| compound | case | functional | remark | result |
|---|---|---|---|---|
| Ge | iodine at a substitutional site, [defect] = 1×10²⁰ cm⁻³, q = +1, ignoring scattering from mobile carriers | r²SCAN + T-matrix and Boltzmann transport | this method missed its lab check on dopants that give free carriers; rough, as its electronic state depends on the k-points; sensitive to a small gap between the defect's levels | average phonon-defect scattering rate at 0.5 THz due to force-constant changes only 0.21 ns⁻¹; average phonon-defect scattering rate at 1 THz due to force-constant changes only 4.3 ns⁻¹; average phonon-defect scattering rate at 1.5 THz due to force-constant changes only 84 ns⁻¹; average phonon-defect scattering rate at 2 THz due to force-constant changes only 140 ns⁻¹; average phonon-defect scattering rate at 3 THz due to force-constant changes only 79 ns⁻¹; average phonon-defect scattering rate at 4 THz due to force-constant changes only 92 ns⁻¹ |
| reactant-complex minimum on the gas-phase potential energy surface for the oxidative addition CoH(PF3)3 + CH3CH2I → CoH(C2H5)I(PF3)3 | spin multiplicity 1 | ωB97X-D3(BJ) | - | interatomic distance R(C-I) for the bond cleaved during the reaction 2.13 Å; Mayer bond order for the carbon–iodine bond that undergoes cleavage in the reaction 1.00; Co-C bond distance (bond that forms during the reaction) 3.65 Å; Co–C Mayer BO (bond made in the reaction) 0.00; Co-I bond distance (bond that forms during the reaction) 2.51 Å; Co–I Mayer BO (bond made in the reaction) 0.61 |
| Mo monomer at a close-packed step on Pt(100) | - | RPBE | the same calculation in r2SCAN+rVV10 missed its lab check on barriers; the adatom is metastable, as it's lower once it enters or rearranges the surface; it may sink or react before it hops; functionals disagree on its spin | Ed on the upper terrace (hop mechanism) 1.622 eV; activation energy for adatom hopping along the foot of the step 1.004 eV; energy barrier for an adatom at the upper step edge to hop down to the lower terrace 1.637 eV; Ehrlich–Schwoebel barrier for hopping (step-descent saddle energy minus terrace saddle energy) 0.247 eV; energy barrier for an adatom at the upper step edge to descend by exchange with a step-edge atom 0.144 eV; ES barrier for descent by exchange, E_saddle(step) − E_saddle(terrace) -1.247 eV |
| complexation reaction [Ag(NO3)(H2O)3] + NO3⁻ → [Ag(NO3)2(H2O)2]⁻ + H2O in water | ligand, in any protonation state: nitrate | PBE0-D3(BJ)/SMD//B3LYP-D4 with 12 explicit outer waters | the same calculation in ωB97M-V/SMD missed its lab check; the method's mean absolute error on like measurements is 3.3 log units | log10 of the association constant at 25 °C -1.8 |
| reaction MoHCp(CO)3* → MoHCp(CO)2* + CO* on Mo(110) precovered with 11.4 H per nm² | A = 1.75 nm² | harmonic transition-state theory on rev-vdW-DF2 | this method missed its lab check on clean surfaces' barriers; it may split as it lands; the saddle has no imaginary mode on a rigid slab; DFT didn't follow the whole path; the saddle is mainly another motion than the bond's breaking; may be too fast, as any rise to the separated fragments isn't counted | log₁₀ of the forward rate constant kf (s⁻¹) at 200 °C 12.3; log₁₀ of the forward rate constant kf (s⁻¹) at 300 °C 12.4; log₁₀ of the forward rate constant kf (s⁻¹) at 400 °C 12.5 |
| Sr/Nb co-doped orthorhombic Pbcn HfO2 with 6.25% Sr and 12.5% Nb on the cation sites | fully relaxed, single Hf26Nb4Sr2O64 SQS | DFT (PBEsol) | not checked against measurements | calculated band gap (counting any defect levels) 3.16 eV |
| AlN | tungsten atom occupying an aluminum lattice site, charge +1, spin 1, about C3v symmetry, nucleus: Al with 4 N at 1.89 to 1.91 Å, 3.26 Å from the atom with the most spin, mean of 3 alike | HSE06 hybrid DFT | - | integrated spin magnetization in the atom's Voronoi volume 0.012 electrons; site-projected net spin of s character (PAW sphere) 0.002 electrons; PAW-sphere p spin population of the atom 0.005 electrons; integrated d spin density inside the atomic PAW sphere 0.002 electrons |
| Si on Hf's site near the interface of monoclinic HfO2(001) on amorphous SiO2 | in monoclinic HfO2, 5.8 Å from interface 1, at a 7-O coordinated site | HSE06 hybrid DFT | one site in one model; this method missed its lab check | vertical trap level, charge -1 to -2, above the monoclinic HfO2 valence band edge 6.05 eV; reorganisation energy released in charge state -2 after vertical charge transition from -1 1.11 eV; vertical trap level, charge -2 to -1, above the monoclinic HfO2 valence band edge 3.64 eV; reorganisation energy released in charge state -1 after vertical charge transition from -2 1.31 eV; mass-weighted structural difference between the equilibrium geometries in charge states -1 and -2 2.3 amu^½ Å |
| amorphous Al2O3/amorphous InGaZn4O7 heterostructure | O atom (bonded to 1 H at 0.96 Å and 3 In at 2.20 to 2.40 Å; bonded to the added H; 2.5 Å into the amorphous InGaZn4O7 from the interface) at interstitial H (charge +1; 2.1 Å into the amorphous InGaZn4O7 from the interface) in a stack | HSE06 ΔSCF | atoms' shifts narrowly missed their lab check; one small model of the interface | O 1s core-level shift with respect to the mean binding energy in the interior of a-InGaZn4O7 without the defect 2.29 eV |
| GaN | missing nitrogen atom neighboring a scandium atom occupying a gallium lattice site, charge +2, spin 1/2, about Cs symmetry, nucleus: Sc with 3 N at 2.02 to 2.05 Å, part of the defect and with the most spin | DD-PBE0 on HSE06 geometries | transition-metal guests' couplings missed their lab check | isotropic ⁴⁵Sc hyperfine coupling constant A_iso 165 MHz; anisotropic hyperfine constant b of ⁴⁵Sc (A∥ = a + 2b) 19.0 MHz |
| pristine Nb(110) | ordered monolayer of the amine C8H19N (R-NH2 → RNH2*, R = octyl), grafting density 5.21 molecules/nm², 2 per simulation cell | r²SCAN+rVV10 on rev-vdW-DF2 geometries | this kind of calculation missed its lab check; such changes were mostly too negative | overlayer-induced change in work function ΔW -2.99 eV |
| gaseous As(OEt)3 | name: triethoxyarsine | CCSD(T)//ωB97X-D3(BJ) | not checked against measurements | adiabatic ionisation energy 8.75 eV |
| Si | silicon interstitial neighboring bismuth at a substitutional site, spin state with total moment 1 μB for defect charge +2 and 0 μB for defect charge +1, metastable form of the defect at charge +1 | r2SCAN meta-GGA | one charge is never the lowest (negative U); it has rearranged away from the named sites; the pair isn't bound at some charges; such values missed their lab check | Franck–Condon shift dFC in charge state +2, from the geometry of charge state +1 0.26 eV; Huang–Rhys factor in charge state +2, starting from the geometry of charge state +1 15; accepting-mode phonon energy ħΩ for charge state +2, along the +2/+1 configuration coordinate 17 meV; Franck–Condon shift dFC in charge state +1, from the geometry of charge state +2 0.17 eV; Huang–Rhys factor in charge state +1, starting from the geometry of charge state +2 12; accepting-mode phonon energy ħΩ for charge state +1, along the +2/+1 configuration coordinate 14 meV |
| decomposition of adsorbed SiBrCl2 to adsorbed SiBrCl and adsorbed Cl on silicon-terminated HfSi(210) (indexed with b < c < a) | - | rev-vdW-DF2 | - | Si-Cl bond length in the transition state (breaking bond) 2.85 Å; modulus of the imaginary harmonic frequency of the transition structure on a rigid slab 94 cm⁻¹; total net Bader charge of the adsorbed species in the TS geometry -0.92 e; E_ZPE(TS) − E_ZPE(IS) -0.01 eV |
| individual Si atom on the (100) surface of Fe | - | RPBE | - | nearest Fe neighbor distance in the transition-state geometry of the most favorable hop 2.20 Å; perpendicular height at the transition state for the most favourable hop, referenced to the clean surface's highest atom 0.93 Å; Bader charge at the transition state for the most favourable hop -0.11 e; Hirshfeld spin moment (absolute value) of the diffusing adatom at the top of the lowest hopping barrier 0.16 μ_B |
| Ni substituting for Cu at the coincidence interface of Al-terminated θ-CuAl2(001) with O-terminated α-quartz SiO2(0001) | one solute per 1.08 nm² of interface, lattice-matched at 3:5 surface cells with a 15° twist, mismatch strain of 3.5% and -0.4% taken up by SiO2 | DFT (PBEsol) | the same calculation in r2SCAN missed its lab check; an idealized interface, with no sites tried inside the SiO2; the partner has distorted; the conductor would break within itself first; the fracture surfaces are metastable; the bare oxygen-rich face may have a lower form | Rice-Wang strengthening energy per solute atom (positive = strengthening, negative = embrittling), solute remaining on the CuAl2 surface 0.15 eV |